First-principles data

zinc molybdate (P2₁/c) | DFT (r2SCAN) | highest polar LO phonon frequency 971 1/cm